DFT results

BiClInP in R3m, rhombohedral was studied in r2SCAN+D3(BJ) (remark: doubtful: it includes the strain energy of another functional's geometry), where its ΔHf equals -0.42 eV/atom.
α-PbO2-type GeO2 in Pbcn, orthorhombic was studied in LDA (remark: doubtful: it includes the strain energy of another functional's geometry), where its ΔHf equals -1.95 eV/atom. Measurements on GeO2 (phase not stated) find a formation enthalpy of -538 kJ/mol (298 K).
Within SevenNet-0 (machine-learned potential), N2TaV in Amm2, orthorhombic is found to have a ΔHf of -0.99 eV/atom.
Within rev-vdW-DF2, BrZr in R-3m, rhombohedral is found to have a ΔHf of -1.23 eV/atom.
CaO6RuSrZr in I-4, tetragonal was studied in PBEsol, where its ΔHf equals -2.61 eV/atom.
Ga2CS in R3m was studied in PBE+D3(BJ) (remark: doubtful: it includes the strain energy of another functional's geometry), where its ΔHf equals -0.12 eV/atom.
B4CoFeMo4 in P4/m, tetragonal was studied in LAK (remark: doubtful: it includes the strain energy of another functional's geometry), where its ΔHf equals -0.34 eV/atom.
2H-NbSe2 in P63/mmc was studied in rev-vdW-DF2, where its ΔHf equals -0.88 eV/atom.
Within SevenNet-l3i5 (machine-learned potential), rocksalt BaSe is found to have a ΔHf of -2.06 eV/atom. When it is measured, the formation enthalpy is -89 kcal/mol (298.15 K).
Within PBE+D3(BJ), an ultrathin sheet of IOY in P4/nmm, tetragonal (1 layer) is found to have a ΔHf of -2.91 eV/atom.
NZr2 in P4_2/mnm, tetragonal was studied in PBEsol, where its ΔHf equals -1.41 eV/atom.
Cs2F6MgZn in Fm-3m, cubic was studied in r2SCAN (remark: doubtful: it includes the strain energy of another functional's geometry), where its ΔHf equals -3.09 eV/atom.
Within PBE, fluorite-type Al2Cu in Fm-3m, cubic is found to have a ΔHf of -0.19 eV/atom. Experimentally, Al2Cu (I4/mcm) has a formation enthalpy of -9.75 kcal/mol (298 K).
Within PBEsol, zircon GeO4Th is found to have a ΔHf of -2.84 eV/atom.
Sn2GeSi9 in P31m was studied in MACE-MPA-0 (machine-learned potential), where its ΔHf equals 0.08 eV/atom.
GaAlN2 in P3m1 was studied in r2SCAN+rVV10 (remark: doubtful: it includes the strain energy of another functional's geometry), where its ΔHf equals -1.22 eV/atom.